Calculated properties

compound	system	theory	remark	result
pristine Mo(110)	surface Mo atom (bonded to 10 Mo, and to 2 C of the adsorbate; level with the adsorbate-free surface's top heavy atom; one of 2 alike) beside intact adsorbed MgCp2, adsorbed at an areal density of 0.89/nm²	PBEsol ΔSCF on r2SCAN+rVV10 geometries	its lab check passed, but had no case like this; partly dissociated, with a bond stretched by over 18%	core-level Mo 3d5/2 binding energy (from the Fermi level, calibrated to one measured line) 227.63 eV; core-level Mo 3d5/2 binding-energy shift (relative to the substrate's own line) -0.27 eV
bare Pt(111)	Mo atom (bonded to 6 C) of intact adsorbed Mo(CO)6, coverage 0.94 per nm²	RPBE ΔSCF on r2SCAN+rVV10 geometries	its lab check passed, but had no case like this; its calibration, in a metal, may not carry over; at best metastable, as a reacted form is lower; less sure for a transition metal in a compound	core-level Mo 3d5/2 binding energy (from the Fermi level, calibrated to one measured line) 227.86 eV